crystal  space group  case  functional  remark  result
Mo_2 on F-terminated Si(100)-(2×1), one F per dimer atom  -  lowest-energy structure found, surface reactions included  r2SCAN+rVV10  this method missed its lab check; an atom lies within the surface; includes the cost of raising sunken adatoms to the surface; it reacts with the surface, and a lower structure may well be missing  energy gain per atom on clustering of isolated adatoms (positive if clustering is favourable) 0.73 eV
scission of SiF2I* into SiF2* and I* on Si-terminated MnP-type RhSi(011) (cell axes ordered b < a < c)  -  -  r2SCAN+rVV10//rev-vdW-DF2  not checked against measurements  ΔE_rxn (species adsorbed separately) -0.44 eV
freestanding (101)-oriented Hf0.5Zr0.5O2 thin film 7 cation layers thick, cut from the ferroelectric orthorhombic Pca2_1 phase  -  polarization along the c axis, alternating Hf/Zr layers, bare surfaces  HSE06 on r2SCAN+rVV10 geometries  not checked against measurements; the k-mesh can miss a band edge  E_vac − E_CBM(bulk) at the positive polar face 0.67 eV; electron affinity χ of the negatively poled surface, referenced to the bulk conduction band minimum 2.71 eV
the gas-phase reaction Ru(acac)2(cod) → Ru(acac)2 + cod  -  acac: acetylacetonato, cod: 1,5-cyclooctadiene  a collision-limit estimate on ωB97M-V//PBE0-D3(BJ)  not checked against measurements  upper limit of log10 k∞ (k∞ in s⁻¹) at 200 °C -2.8; upper limit of log10 k∞ (k∞ in s⁻¹) at 300 °C 1.5; upper limit of log10 k∞ (k∞ in s⁻¹) at 400 °C 4.5
ferroelectric orthorhombic phase of HfO2 with 12.5% Ce on cation sites, the dopants filling neighbouring cation layers perpendicular to [010] one after another  -  uniform P → −P switching, polar ↔ spacer layer conversion, unstressed Hf28Ce4O64 cell  LDA  the same calculation in r2SCAN+rVV10 missed its lab check; another path to the same state is lower; real films switch at far lower fields  intrinsic coercive field for forward switching, from the steepest slope of the energy path 18.1 MV/cm; intrinsic Ec from the steepest slope of the path (backward) 18.0 MV/cm
gas-phase negative ion formation via e⁻ + RuH2F2 → RuHF2 + H⁻  -  -  CCSD(T)//ωB97X-D3(BJ)  not checked against measurements  thermodynamic energy threshold E_thr at 0 K 1.69 eV
a-Ta2O5 (4.7 OH/nm²)  -  reaction O-H* + HfCl4 → O-HfCl3* + HCl at a full inhibitor layer of bis(dimethylamino)dimethylsilane (bound by SiMe2(NMe2)2 + H* → SiC4H12N* + C2H7N; 3.1 per nm²), less one molecule per cell,, 1.27 nm² surface unit cell, gas-phase pressure of 10 Pa  transition-state theory on optB88-vdW//r2SCAN+rVV10  not checked against measurements; one patch of a glass that a learned potential made; other bonds change too; the slab has a lower form; with estimated vibrations  log10(net TOF / s⁻¹) at 150 °C, without competing reactions 3.9; log10(net TOF / s⁻¹) at 250 °C, without competing reactions 3.3; log10(net TOF / s⁻¹) at 350 °C, without competing reactions 2.7
LaAuSb  P63/mmc  r2SCAN structure  LAK + Boltzmann transport with a constant mean free path  the same calculation in r2SCAN missed its lab check; without dispersion, so weakly bound layers or chains may lie too far apart; its Fermi surface is small, so slight doping could change this greatly  Hall carrier density at 295 K from the absolute value of the average Hall coefficient 0.0857 ×10²² cm⁻³; Hall mobility per nm of mean free path at 295 K 1.73 cm²/Vs
the reaction SiHF* → SiF* + H* on W(110)  -  -  r2SCAN+rVV10//rev-vdW-DF2  the same calculation in rev-vdW-DF2 missed its lab check  intrinsic activation energy of the surface step, from the adsorbed reactant 0.02 eV
amorphous InGaZnO4  -  O atom (bonded to 3 Ga; 3.83 Å from the defect) at an O vacancy (charge +2; the missing O was bonded to 1 In and 2 Ga; nearest metals Ga at 1.9 Å, Ga at 2.2 Å, In at 2.3 Å, Zn at 2.8 Å and Zn at 2.9 Å)  r2SCAN  such values missed their lab check; a learned potential made the glass  ¹⁷O quadrupolar coupling constant C_Q 4.93 MHz; EFG asymmetry parameter η 0.12
amorphous HfF4  -  reaction Hf(PMe3)* + 4 F* → Hf vacancy + HfF4(PMe3)(g) at a top Hf atom (originally bonded to 6 F), surface unit cell of 1.39 nm²  RPBE//r2SCAN+rVV10  not checked against measurements; one site of one small amorphous model  E_des(etch product) 0.78 eV
wurtzite aluminium nitride  -  Li-O pair (Li_Al–O_N), global-minimum configuration found for each charge state  r2SCAN  not checked against measurements  algebraically smallest eigenvalue of Pij, the elastic dipole tensor, in the 0 charge state (positive if the crystal expands) -2.1 eV; intermediate principal elastic dipole component, charge 0 (sign convention: positive = expansive) 3.6 eV; P1 in the 0 charge state (elastic dipole principal values ordered P1 ≥ P2 ≥ P3, positive for dilatation of the crystal) 4.7 eV
amorphous In-Ga mixed oxide with a molar In-to-Ga ratio of 1:5  -  H atom (nearest O at 0.994 and 2.52 Å; its O has Ga at 1.86 Å (which has 5 O), In at 2.14 Å (5 O)) at interstitial H (charge 0; as a hydroxyl; nearest metals Ga at 2.1 Å, Ga at 2.4 Å, In at 2.7 Å, Ga at 2.7 Å and Ga at 3.3 Å)  r2SCAN  a learned potential made the glass; this form is never the stable one in HSE06  atomic s spin population ρs in the PAW sphere -0.002 electrons
reaction Pt(MeCp)(CH3)3(g) + SiH3N(CH3)2(g) → PtSi(s) + cyclo[C(CH2)CHCHCHCH](g) + CH3NCH2(g) + 3/2 C2H4(g) + 4 H2(g)  -  -  rev-vdW-DF2  this method missed its lab check, putting depositions too far uphill  reaction energy from total electronic energies 1.57 eV; reaction free energy at 200 °C with each gas at 1 bar -2.44 eV; reaction free energy at 300 °C with each gas at 1 bar -3.12 eV; reaction free energy at 400 °C with each gas at 1 bar -3.81 eV
amorphous sp² network of BN  -  one NH3 molecule, single-cell bottleneck in a ring containing 8 boron and 8 nitrogen atoms, center-to-nearest-atom distance 2.24 Å in the pristine glass, closest approach 2.07 Å between H and N, evaluated at the transition state  r2SCAN+rVV10  the glass is a bond-switching model; for the intact gas, which may also react with the glass; a lower path may be missing  highest harmonic frequency of the guest (host atoms fixed) 3680 cm^-1; 2nd largest harmonic wavenumber of the guest species with the host immobilized 3580 cm^-1; 3rd highest guest harmonic frequency in the frozen-host approximation 3480 cm^-1; 4th highest harmonic frequency of the guest (host atoms fixed) 1660 cm^-1; 5th highest harmonic frequency of the guest (host atoms fixed) 1610 cm^-1; 6th highest harmonic frequency of the guest (host atoms fixed) 1160 cm^-1
bare Rh(111)  -  Cl atom (in AlCl2; bonded to Al) of reacted AlCl3 (split into AlCl2 (on Rh) and Cl (on Rh)), coverage 1.01 per nm²  RPBE ΔSCF on r2SCAN+rVV10 geometries  not checked against measurements; other products may be lower  Cl 2p3/2 BE shift (after adding the work function of the surface without adsorbates, reference: Cl attached to Al in AlCl3 vapor) -2.89 eV
gas-phase reaction SbH2(OiPr) → SbH2(OH) + propene  -  -  ωB97M(2)//PBE0-D3(BJ)  not checked against measurements  molar enthalpy of reaction, Δ_rH_m, at 298 K 68.1 kJ/mol
the reaction cyclo[CH(SiI3)CHCHCHCH]* → cyclo[CH(SiI2)CHCHCHCH]* + I* on Co/Si-terminated CoSi(100)  -  -  RPBE//rev-vdW-DF2  not checked against measurements; a bond is so stretched that an adsorbate may be little more than its pieces  ΔE_rxn (species adsorbed separately) -1.66 eV
α-cristobalite SiO2(101) surface with 4.9 single silanols/nm²  -  etch step (*O)3Si(OCH3) + HF(g) + H2O(g) → (*O)2SiF(OCH3) + *OH + H2O(g) (HF breaking the Si-O back bond, with H2O as the proton's relay), 1.63 nm² supercell  HSE06-D3(BJ)//r2SCAN+rVV10 with a CCSD(T) cluster correction  not checked against measurements; a better way to the gas may need less; the product is barely a minimum  E_des of the gaseous product 0.49 eV
polar o-HfO2 with 6.25% of the cations replaced by Lu and 1.56% of the O sites left vacant as compensation  -  zero pressure, one Hf30Lu2O63 SQS  LDA  not checked against measurements  lattice parameter a 5.188 Å; lattice constant b 4.987 Å; c-axis length 5.021 Å
gas-phase insertion reaction of SiF2 with SiHCl3 giving SiHCl2SiClF2  -  -  CCSD(T)//ωB97X-D3(BJ)  the same calculation in ωB97M-V missed its lab check on activation energies  activation enthalpy at 298 K relative to the separated reactants on the singlet surface 72.8 kJ/mol
amorphous In-Ga mixed oxide with a molar In-to-Ga ratio of 1:1  -  O atom (neighbours Ga at 1.89 Å (which has 4 O), Ga at 1.92 Å (5 O), Ga at 2.08 Å (5 O), In at 2.30 Å (6 O); 2.45 Å from the defect) at an O vacancy holding two H (charge 0; as two H on metals; the missing O was bonded to 1 In and 2 Ga; nearest metals Ga at 1.9 Å, Ga at 2.0 Å, In at 2.2 Å, In at 3.2 Å and Ga at 3.2 Å)  HSE06 ΔSCF on r2SCAN geometries  not checked against measurements; a learned potential made the glass  O 1s core-level binding energy shift relative to the O average in the defect-free film 0.38 eV
gas-phase ion-pair formation e⁻ + HfCpBr → HfBr⁺ + Cp⁻ + e⁻  -  -  r2SCAN-D4//ωB97X-D3(BJ)  not checked against measurements; a ground state's spin is unsure  thermodynamic energy threshold E_thr at 0 K 9.83 eV
Ru(0001)-p(2×2)-O (θ = 1/4, hcp sites)  -  surface Ru atom (bonded to 9 Ru, and to Cl of the adsorbate; 1.2 Å below the adsorbate-free surface's top heavy atom; one of 3 alike) beside reacted GeCl4 (split into Cl2Ge (on O and Ru) and 2 × Cl (on Ru)), adsorbate coverage of 0.99 per nm²  r2SCAN on r2SCAN+rVV10 geometries  other products may be lower  Bader charge on Ru in the ground state 0.12 e; final-state partial charge on Ru from Bader analysis, including the charge of the core hole -0.17 e; difference between the highest and lowest initial-state Ru 3d5/2 shifts of like atoms 0.15 eV
a-In–Ga–Zn–O with cation ratio In:Ga:Zn = 2:1:1  -  O atom (bonded to 1 In, 1 Ga and 1 Zn at 1.81 to 2.04 Å), undefected host, quenched structure no. 5  r2SCAN with semicore states  such values missed their lab check; a learned potential made the glass  ¹⁷O quadrupolar coupling constant C_Q 4.01 MHz
pentatungsten trisilicide (W5Si3)  I4/mcm, No. 140  Si-on-W antisite defect (Si_W), 16-fold site with m.. symmetry  PBEsol + dilute-defect thermodynamics with r2SCAN vibrations  not checked against measurements  base-10 logarithm of the equilibrium number of defects per lattice site at 400 °C in the stoichiometric compound -13.2; log10 ceq (per lattice site) at 400 °C, Si-rich by 0.2 at.% -7.3; log10 ceq (per lattice site) at 400 °C, W-rich by 0.2 at.% -16.2
reaction cyclo[C(CH)CHCHCHCH]* → cyclo[CCHCHCHCH]* + CH* on Ni-terminated δ-Ni2Si(100) (axes b < a < c)  -  -  r2SCAN+rVV10//rev-vdW-DF2  the same calculation in rev-vdW-DF2 missed its lab check  intrinsic activation energy of the surface step, from the adsorbed reactant 2.12 eV
gas-phase bond fission of TeOBr yielding TeO + Br  -  -  B2GP-PLYP-D3(BJ)//ωB97X-D3(BJ)  not checked against measurements  bond strength (BDE, 0 K) 1.92 eV
the gas-phase dissociation Zr(vinyl)(OMe)3 → Zr(vinyl)(OMe)2 + OCH3  -  -  B2GP-PLYP-D3(BJ)//ωB97X-D3(BJ)  not checked against measurements  bond strength (BDE, 0 K) 5.03 eV
elementary step C2H5* → CH3CH* + H* on the Si-terminated (210) surface of TiSi (cell with b < c < a)  -  -  RPBE//rev-vdW-DF2  the barrier may be too low, as DFT didn't follow the whole path  intrinsic activation energy of the surface step, from the adsorbed reactant 0.93 eV
polar o-HfO2 with 3.12% of the cations replaced by Mg and 1.56% of the O sites left vacant as compensation  -  +1% biaxially strained (111) film, disorder represented by a single Hf31MgO63 SQS, concerted polarization flip along the tetragonal pathway  r2SCAN  the same calculation in r2SCAN+rVV10 missed its lab check; the tetragonal structure is distorted; real films switch at far lower fields  intrinsic coercive field for forward switching, from the steepest slope of the energy path 16.0 MV/cm; intrinsic Ec from the steepest slope of the path (backward) 12.4 MV/cm
AlH(CH3)2Cl* + RuCl3* → Ru(CH3)Cl3* + AlH(CH3)Cl* on RuAl(100) (Al termination)  -  -  harmonic transition-state theory on optB88-vdW//rev-vdW-DF2  the same calculation in rev-vdW-DF2 missed its lab check on barriers; the barrier may be too low, as DFT didn't follow the whole path  log10 kb (s⁻¹ per site, unit coverages) at 300 °C 6.0